Cs2PdI3Br in Amm2, No. 38
functional: r2SCAN+rVV10
me* along b: 0.48 m₀
electron m* (∥ c): 0.59 m₀
electron effective mass along the a axis: 12 m₀

RbCuI2Br6 in P-1, No. 2
functional: r2SCAN+rVV10
effective electron mass at 2° to the [10−1] direction: 0.57 m₀
effective electron mass along a direction 15° from [010]: 1.9 m₀
effective electron mass at 25° to the [111] direction: 14 m₀

NaCdPSe4 in I-4
functional: r2SCAN+rVV10
in-plane (ab) electron effective mass: 2.0 m₀
electron m* (∥ c): 1.2 m₀

Bi2HgO4 in C2/m, No. 12
functional: r2SCAN+rVV10
me* along b: 0.51 m₀
effective electron mass at 2° to the [10−1] direction: 0.80 m₀
effective electron mass at 3° to the [101] direction: 1.5 m₀